| crystal | case | method | remark | result |
|---|---|---|---|---|
| amorphous InGaZnO4 (cooled at 3 K/ps) | In atom (with a share of the trapped electrons; neighbours O at 2.13, 2.14, 2.16, 2.32 and 2.38 Å; nearest metal In at 2.95 Å; 2.51 Å from the defect) at interstitial H (charge -1; as a hydroxyl; nearest metals In at 2.5 Å, Zn at 2.6 Å, In at 2.6 Å, Ga at 2.8 Å and Zn at 2.8 Å) | HSE06 on r²SCAN geometries | such values missed their lab check, which had only other elements; a learned potential made the glass; it may ionize in a larger cell; metals trap two of the electrons, and in HSE06 such forms are almost never as stable as charge +1 | C_Q (e²qQ/h) of ¹¹⁵In 285 MHz; electric-field-gradient (EFG) asymmetry η 0.66 |
| OH⁻-induced rupture of the Si–F bond of SiH<sub>3</sub>-F in aqueous media | 3 extra explicit H2O, [etchant] = 1 M, associative pathway | DLPNO-CCSD(T)/CBS//B3LYP-D4 plus ωB97M-V/SMD solvation | this method missed its lab check | ΔG of the reactant complex vs. separated reactants (25 °C) 32.0 kJ/mol; free energy of the adduct intermediate relative to the isolated reactants at 25 °C -18.4 kJ/mol; ΔG<sub>TS2</sub> relative to the free reactants (Si-F breaking, T = 25 °C) -4.2 kJ/mol; ΔG(separated reactants → product complex) at 25 °C -29.1 kJ/mol |
| the reaction AlH2(EtCp)* → AlH(EtCp)* + H* on Al-terminated RuAl(100) | - | rev-vdW-DF2 | - | length of the breaking Al-H bond in the transition state 2.76 angstrom; transition-state imaginary-mode wavenumber with immobile slab atoms, sign dropped 48 cm-1; q<sub>Bader</sub>(ads) at the TS -1.42 e; ΔZPE‡ (forward) -0.05 eV |
| bare Ru(0001) | full inhibitor layer of benzaldehyde (bound by benzaldehyde → C7H5O* + ½ H2), 1.57 nm² cell, 2.5 molecules per nm² | rev-vdW-DF2//r²SCAN+rVV10 | r2SCAN+rVV10 missed its lab check on layers' densities and losses | average energy change of the reaction per molecule -2.43 eV; re-adsorption reaction energy of the least strongly bound molecule -1.20 eV |
| surface reaction NH<sub>3</sub>_ads + Cl_ads → NH<sub>2</sub>_ads + HCl_ads on Al-terminated Al<sub>3</sub>Ti(110) | - | harmonic transition-state theory on rev-vdW-DF2 | this method missed its lab check on barriers | log10 of the backward rate constant in site⁻¹ s⁻¹ at 300 °C and unit coverages 8.1 |
| ionization of the monoanion [NbOF<sub>4</sub>(H<sub>2</sub>O)]⁻ to the dianion [NbOF<sub>4</sub>(OH)]²⁻ and H⁺ in aqueous media | - | ωB97M-V/SMD//B3LYP-D4 with 12 explicit outer waters plus a DLPNO-CCSD(T) correction found without them | the same calculation in ωB97M-V/SMD missed its lab check; the method's mean absolute error on like measurements is 1.9 log units | acid dissociation exponent at 25 °C 7.7 |
| bare Si<sub>0.5</sub>Ge<sub>0.5</sub>(100)-p(2×2) with asymmetric dimers | recoil ejection of Si from the surface, kick 25° from the outward normal at a random open azimuth to the Si atom, which has 3 Si-Ge bonds to the surface and lies 0.88 Å below the highest atom, 1.22 nm² cell at 0 K, one trajectory after a recoil of 6.818 eV | r²SCAN molecular dynamics | - | net potential-energy increase ΔE<sub>p</sub> after 93.01 fs 5.59 eV; net potential-energy increase ΔE<sub>p</sub> after 118.68 fs 5.63 eV |
| gas-phase dissociative ionization e⁻ + GeH2MeCl → GeH2Cl⁺ + CH3 + 2 e⁻ | - | r²SCAN-D4//ωB97X-D3(BJ) | not checked against measurements | thermochemical threshold at 0 K 11.22 eV |